* amorphous Si2N2O with 1.7 NH2, 3.4 OH and 3.4 NH per nm², reaction Ru(tmm)(CO)3 → Ru(tmm)(CO)2* + CO (Ru(tmm)(CO)3 = tricarbonyl(trimethylenemethane)ruthenium), 1.18 nm² cell, gas at 10 Pa: transition-state theory on HSE06-D3(BJ)//r²SCAN+rVV10 (remark: r2SCAN+rVV10 missed its lab check on sticking probabilities; its edge-sharing tetrahedra may be unusually reactive; one patch of a glass that a learned potential made; the slab has a lower form; with estimated vibrations) log10 of the site-normalised net rate (s⁻¹) at 150 °C, parallel reactions not considered -12.0, log10 of the site-normalised net rate (s⁻¹) at 250 °C, parallel reactions not considered -9.7, log10 of the site-normalised net rate (s⁻¹) at 350 °C, parallel reactions not considered -8.1, log10 of the site-normalised net rate (s⁻¹) at 450 °C, parallel reactions not considered -7.0